{"formula": "1T-PtSe2", "sg": "P-3m1", "case": "sheet, 2 layers", "xc": "DFT (PBEsol)", "CBM depth below vacuum [eV]": 4.66}
{"formula": "GaIn5Se6", "sg": "#8", "case": "free-standing 2D crystal, 2-layer slab", "xc": "r²SCAN+D3(BJ)", "remark": "doubtful", "ionization energy [eV]": 5.79}
{"formula": "ordered AlP0.5Sb0.5", "sg": "#8", "xc": "DFT (PBE)", "cell volume per atom [Å^3/atom]": 25.1}
{"formula": "GeSiN2O", "sg": "P21", "case": "S substituting for N (next to 1 Ge and 2 Si), 25% S", "xc": "DFT (PBE)", "calculated widest DOS gap near the Fermi level E_F [eV]": 0.959, "calculated HOMO-LUMO energy gap ΔE_HL [eV]": 0.048}
{"formula": "Sr2TiNbO6", "sg": "P4/mmm", "xc": "DFT (PBEsol)", "cell volume per atom [Å^3/atom]": 12.4}
{"formula": "TiSiO4", "sg": "#65", "xc": "DFT-LDA", "average electron effective mass [m_e]": 0.81}
{"formula": "Ga4PtRhLi2", "sg": "#166", "case": "V_Li^{×} defect, periodic cell with 32 atoms", "xc": "vdW-DF2", "density of electronic states g(E) within roughly 0.4 eV on either side of the Fermi level [states/eV per atom]": 0.340}
{"formula": "HfPtSe3Te", "sg": "Pm", "case": "sheet, 1 layer", "xc": "PBE+D3(BJ)", "remark": "doubtful", "density of electronic states g(E) within roughly 0.2 eV on either side of the Fermi level [states/eV per atom]": 0.162}
{"formula": "ZrSi2-type HfSi2", "case": "(001) face, 7.3 Å thick film", "xc": "DFT (PBEsol)", "density of electronic states g(E) within roughly 0.2 eV on either side of the Fermi level [states/eV per atom]": 0.355}
{"formula": "calcite-type FeBO3", "case": "H_i^{×} defect, periodic cell with 40 atoms", "xc": "revPBE", "remark": "doubtful", "total spin magnetic moment of the cell [Bohr magnetons]": 0.089, "largest atomic spin magnetic moment [Bohr magnetons]": 3.687}
{"formula": "Zr2CS MAX phase", "case": "(11-20) face, 8.6 Å thick film", "xc": "DFT (PBE)", "mean NN distance [Å]": 2.335, "film thickness (nucleus to nucleus) [Å]": 7.273, "min. internuclear distance [Å]": 2.223}
{"formula": "VTiSi4", "sg": "#38", "case": "(010) face, 6.9 Å thick film", "xc": "r2SCAN meta-GGA", "WF [eV]": 4.57}
{"formula": "Ge2N2O", "sg": "#36", "case": "(010) face, 5.8 Å thick film", "xc": "PBE+D3(BJ)", "remark": "doubtful: it includes the strain energy of another functional's geometry", "surface energy per unit area [J/m²]": 1.63}
{"formula": "HfZrN2", "sg": "P4/mmm", "case": "(110) surface, 4.6 Å film", "xc": "DFT (PBE)", "mean NN distance [Å]": 2.217, "film thickness (nucleus to nucleus) [Å]": 2.380, "min. internuclear distance [Å]": 2.176}
{"formula": "HfMnO3", "sg": "#161", "case": "Au_Mn defect, 1/8 substitution", "xc": "r²SCAN+rVV10", "total spin magnetic moment of the cell [Bohr magnetons]": 4, "largest atomic spin magnetic moment [Bohr magnetons]": 3.968}
{"formula": "δ-Ni2Al3", "sg": "P-3m1", "case": "(0001) surface, 14.8 Å film", "xc": "MEAM (force field)", "surface energy per unit area [J/m²]": 1.17}